When Sn_2/1T-SnS2 (monolayer) (lowest flat-lying form) is calculated with r2SCAN+rVV10, the shortest Sn-Sn internuclear distance in the cluster is 3.21 Å, the d_min to surface S is 2.51 Å, the overall charge state of the cluster from Bader charge analysis is 1.39 e, the total Hirshfeld spin moment of the cluster is 0.0 Bohr magnetons and the adhesion energy relative to the free cluster frozen in its supported geometry (positive = bound) is 2.76 eV.